monoclinic InGaZnO₄ (P2/m, no. 10), Si-vacancy pair (Si_Ga–v_Zn), ordered cation arrangement, most stable geometry at each charge q by HSE06 (remark: not checked against measurements) -> lowest principal value of the elastic dipole (positive if it expands the crystal) (charge -1, Fermi level at the valence band top) -5.3 eV, middle principal value of the elastic dipole (positive if it expands the crystal) (charge -1, Fermi level at the valence band top) -4.0 eV, highest principal value of the elastic dipole (positive if it expands the crystal) (charge -1, Fermi level at the valence band top) -0.9 eV
hydroxylated monoclinic ZrO2(-111), with 4.5 bridging OH per nm², after replacing 4.5 OH per nm² by Cl, reaction OH(surface) + HCl(g) → Cl(surface) + H2O(g), 1.33 nm² cell by HSE06//r2SCAN+rVV10 (remark: not checked against measurements) -> mean reaction energy (from zero up to this coverage) -0.36 eV, mean reaction energy (from 3.0 per nm² up to this coverage) -0.10 eV
interstitially incorporated Rh in amorphous W₃₉Si₂₃N₃₈, initially placed in the largest voids and relaxed, averaged over sites by r2SCAN (remark: this method missed its lab check; a learned potential made the glass; the glass settled further at some sites; single hops understate the barrier to diffusion) -> barrier of the easiest single hop 1.52 eV, solution energy at the easiest hop's saddle (against bulk Rh) 1.28 eV
hexagonal La₂O₃ (P-3m1, no. 164), missing La atom, charge 0, spin 1/2, about C1 symmetry, nucleus: La with 7 O at 2.28 to 2.81 Å, 4.03 Å from the atom with the most spin by r2SCAN on HSE06 geometries (remark: a lower, rearranged state exists; the state is in doubt) -> net spin on the atom (in its Voronoi cell) -0.001 electrons
the gas-phase dissociative electron attachment e⁻ + HOCl → OH⁻ + Cl by ωB97M-V//ωB97X-D3(BJ) (remark: not checked against measurements) -> thermochemical threshold energy at 0 K 0.67 eV
hexagonal BaCdGe (P6₃/mmc, no. 194), r2SCAN lattice parameters and atomic positions by HSE06 + Boltzmann transport with a constant relaxation time (remark: the same calculation in r2SCAN missed its lab check on Hall coefficients for a constant mean free path; its Fermi surface is small, so slight doping could change this greatly; the mean Hall coefficient's sign depends on the scattering that is assumed; so anisotropic that a polycrystal's value can lie far from the mean) -> ordinary weak-field Hall coefficient at 295 K (negative if electron-like) (field along a) 468 ×10⁻¹⁰ m³/C, ordinary weak-field Hall coefficient at 295 K (negative if electron-like) (field along c) 1780 ×10⁻¹⁰ m³/C, ordinary weak-field Hall coefficient at 295 K (negative if electron-like) (averaged over directions) 906 ×10⁻¹⁰ m³/C
Al-substituted m-phase Hf₀.₅Zr₀.₅O₂ (P21/c) with an Al cation fraction of 18.8% and a compensating O-vacancy fraction of 4.69%, fully relaxed, single Hf₁₃Zr₁₃Al₆O₆₁ SQS by r2SCAN+rVV10 (remark: not checked against measurements) -> Hill bulk modulus 174 GPa, Hill shear modulus 78 GPa
hydroxylated α-Al2O3(0001), with 15.3 bridging OH per nm², C atom (in C10H24MoN3; bonded to 3 H and N; one of 2 alike) of the adsorbed product of the step O-H* + Mo(NtBu)2(NMe2)2 → O-Mo(NtBu)2(NMe2)* + HNMe2, coverage 0.73 per nm² by PBEsol ΔSCF on r2SCAN+rVV10 geometries (remark: not checked against measurements; the product may have lower forms) -> core-level C 1s binding-energy shift (relative to C bonded to 3 H and N in gaseous Mo(NtBu)2(NMe2)2) -0.49 eV
bare (0001)-oriented cobalt surface, ordered monolayer of the sulfonic acid C12H26O3S (R-SO3H → RSO3* + ½ H2, R = dodecyl), coverage 4.76 molecules nm⁻², 1 per surface cell by BEEF-vdW on rev-vdW-DF2 geometries (remark: not checked against measurements; uncertain by about 0.2 μB) -> change in the ferromagnetic slab's spin moment on coating 0.0 μB per molecule
amorphous indium-zinc oxide (1:3 In:Zn), In atom (bonded to 5 O; to 6 O without the defect; 2.10 Å from the defect) at an O vacancy (charge +2; the missing O was bonded to 2 In and 2 Zn; nearest metals In at 2.1 Å, Zn at 2.6 Å, Zn at 2.6 Å, In at 2.7 Å and Zn at 3.2 Å) by r2SCAN (remark: not checked against measurements; a learned potential made the glass; includes a lasting rearrangement of the glass; without the cell's charged background, about 0.2 eV higher per unit of positive charge; with the core hole its sign may differ) -> initial-state In 1s binding-energy shift (relative to its element's mean in the defect-free film) 0.38 eV, initial-state In 1s binding-energy shift (relative to the same atom without the defect) 0.43 eV
gas-phase ion-pair formation e⁻ + SiH2(NMe2)2 → SiH2(NMe2)⁺ + NMe2⁻ + e⁻ by PBE0-D3(BJ)//ωB97X-D3(BJ) (remark: not checked against measurements) -> thermochemical threshold energy at 0 K 9.72 eV
amorphous In-Ga-Zn oxide (In:Ga:Zn = 5:1:6), Zn atom (bonded to 5 O; 2.29 Å from the defect) at interstitial H (charge -1; as a hydroxyl; nearest metals Zn at 2.3 Å, Zn at 2.3 Å, Zn at 2.5 Å, In at 2.6 Å and Ga at 2.7 Å) by r2SCAN (remark: not checked against measurements; a learned potential made the glass; it may ionize in a larger cell; metals trap two of the electrons, and in HSE06 such forms are almost never as stable as charge +1; includes a lasting rearrangement of the glass; without the cell's charged background, about 0.2 eV higher per unit of positive charge; with the core hole its sign may differ) -> initial-state Zn 1s binding-energy shift (relative to its element's mean in the defect-free film) -0.37 eV, initial-state Zn 1s binding-energy shift (relative to the same atom without the defect) -0.67 eV